Simulation summary

(10-10) Cd6S3TeSe2 surface (P31m, #157), film 6.5 angstroms in thickness by CHGNet 0.3.0 (machine-learned potential) -> surface energy per unit area 0.15 J m⁻²